First-principles data

O vacancy with 2 N in place of 2 O beside it near the interface of monoclinic HfO2(001) on amorphous SiO2, 0.2 Å into the monoclinic HfO2 from interface 1 by TASK (remark: one site in one model; the defect moves or rebonds away from this site; includes a wider rearrangement of the stack; the same calculation in HSE06 missed its lab check) → Fermi level above the monoclinic HfO2 VBM at which charge states 0 and -2 have equal formation energy 4.39 eV